Calculated properties

Compound; Case; Method; Remark; Result
hydroxylated bixbyite In2O3(111) surface with 3.4 bridging OH/nm²; "band of the bend of OH bonded to Hf and In (the lower in wavenumber of 2 such; one mode per cell) at the reacting site after the step O-H* + HfCl4 → O-HfCl3* + HCl, lateral cell size 1.8 nm²"; GGA-PBEsol; "not checked against measurements; the product may have lower forms"; absolute IR intensity A per cell (E-field perpendicular to the surface) 0.2 km/mol
amorphous multicomponent oxide with In, Ga and Zn cations in a mole ratio of 2:1:3; "Zn atom (bonded to 5 O; to 4 O without the defect; 3.16 Å from the defect) at an O vacancy holding one H (charge -1; as H on metal; the missing O was bonded to 2 In and 2 Zn; nearest metals Zn at 1.9 Å, In at 1.9 Å, Zn at 2.3 Å, In at 2.6 Å and Zn at 3.7 Å)"; r²SCAN; "such values missed their lab check; a learned potential made the glass; it may ionize in a larger cell; metals trap two of the electrons, and in HSE06 such forms are almost never as stable as charge +1"; "⁶⁷Zn quadrupole coupling constant (C_Q) -18.0 MHz; electric-field-gradient (EFG) asymmetry η 0.25"
α-Al2O3(0001) (hydroxylated, bridging OH: 15.3 nm⁻²); "band of the O-H stretch of OH bonded to two Al (the higher in wavenumber of 2 such; 2 modes per cell) at the reacting site before the step O-H* + Hf(MeCp)2Me(OMe) → O-Hf(MeCp)2(OMe)* + CH4, lateral cell size 1.4 nm²"; r²SCAN+rVV10; such values missed their lab check in r2SCAN+rVV10; "mean harmonic wavenumber weighted by IR intensity 3865 cm-1; anharmonic frequency (Morse estimate) 3678 cm-1; harmonic vibrational frequency upon H-to-D isotopic substitution 2813 cm-1"
Sc-doped tetragonal (P42/nmc) Hf0.25Zr0.75O2 with Sc on 6.25% of cation sites and compensating vacancies on 1.56% of O sites; cell and ions relaxed to zero stress, single Zr23Hf7Sc2O63 SQS cell; HSE; not checked against measurements; calculated energy band gap (counting any defect levels) 5.7 eV
O3 adsorbed on the Ir(211) surface; -; optB88-vdW//rev-vdW-DF2; "the same calculation in rev-vdW-DF2 missed its lab check; a stray imaginary mode, so a lower structure may lie near; some starts fell apart, so it may be short-lived"; "adsorbate binding energy (negative = attractive) -3.63 eV; E_f (vs. H2O(g), H2(g)) 4.89 eV"
monoclinic HfO2; interstitial Co, charge 0, spin 1/2, about C1 symmetry, nucleus: Co with 4 O at 1.92 to 2.16 Å and 5 Hf at 2.60 to 2.75 Å, part of the defect and with the most spin; r²SCAN on HSE06 geometries; not checked against measurements; ⁵⁹Co NQCC 127 MHz
surface reaction CH3CHOH_ads → CH2CHOH_ads + H_ads on single-crystal W(110); -; harmonic transition-state theory on RPBE//rev-vdW-DF2; -; "log10 of the forward rate coefficient in s⁻¹ at 200 °C 8.8; log10 of the forward rate coefficient in s⁻¹ at 300 °C 9.5; log10 of the forward rate coefficient in s⁻¹ at 400 °C 10.0; common logarithm of the rate constant of the back reaction in s⁻¹ per site, at 300 °C and unit coverages 4.6"
boron–thallium neutral-atom pair in isolation; pair energy minus the sum of the isolated-atom energies, lowest state found; scalar-relativistic CCSD(T); "not checked against measurements; lacks spin-orbit coupling, which matters here"; "pair potential V(r) at r = 1.4 Å 8.991 eV; pair potential V(r) at r = 1.5 Å 5.260 eV; pair potential V(r) at r = 1.6 Å 2.761 eV; pair potential V(r) at r = 1.8 Å 0.027 eV; pair potential V(r) at r = 2 Å -1.052 eV"
Al-terminated θ-CuAl2(110) / 7 atomic planes of Ti-terminated rock-salt TiN(111) / Al-terminated θ-CuAl2(110) junction; films in order from the bottom, supercell of 7/19/7 surface cells, strained ≤ 1.8% to match, close-packed rows of each film at 10° then 10° to those of the film below; r²SCAN + Landauer transport; "this method missed its lab check on sharp joins of pure metals; an idealized interface; may not be converged"; "area-normalized resistance 5.07 fΩ m²; average reflection probability R 82.1 %; Landauer G/A 0.1618 ×10¹⁵ S/m²"
amorphous In-Ga-Zn oxide (In:Ga:Zn = 1:2:1); O atom (bonded to 3 In at 2.06 to 2.11 Å), defect-free, quenched sample 1; r²SCAN with semicore states; "such values missed their lab check; a learned potential made the glass"; ¹⁷O quadrupole coupling constant (C_Q) 5.78 MHz
CH3CH2CH adsorbed on Ru(10-15); -; optB88-vdW//rev-vdW-DF2; the same calculation in rev-vdW-DF2 missed its lab check; E_f (vs. CH4(g), H2(g)) 1.41 eV
amorphous InGaZnO4 cooled from the melt at 270 K/ps; "Zn atom (bonded to 3 O; to 4 O without the defect; 2.44 Å from the defect) at an O vacancy (charge +2; the missing O was bonded to 1 In, 1 Ga and 2 Zn; nearest metals In at 2.2 Å, Ga at 2.4 Å, Zn at 2.4 Å, Zn at 2.5 Å and In at 3.6 Å)"; r²SCAN; "not checked against measurements; a learned potential made the glass; without the cell's charged background, about 0.2 eV higher per unit of positive charge; with the core hole its sign may differ"; "initial-state contribution to the Zn 1s binding energy shift from the average over Zn atoms in the defect-free film 0.60 eV; Zn 1s binding energy shift without final-state effects, relative to the same atom in the absence of the defect 0.27 eV"